formula & symmetry & system & theory & remark & substitutional energy [eV] \\
\hline
MgWRh₂ & P4/mmm, tetragonal & Ta_W, 1-in-8 replacement & r2SCAN & - & -1.08 \\
TiTaCo₂Al₄ & P4mm, tetragonal & Hf_Ta, 1-in-4 replacement & vdW-DF3-opt1 & - & -0.37 \\
Ti₅Te₄ & I4/m, tetragonal & Zr_Ti (7-fold site), 1-in-15 replacement & rVV10 & doubtful: it includes the strain energy of another functional's geometry & -0.15 \\
spinel ZnGa2O4 & Fd-3m & Se substituting for Zn, 1 in 4 & PBEsol+D3(BJ) & doubtful: it includes the strain energy of another functional's geometry & 4.74 \\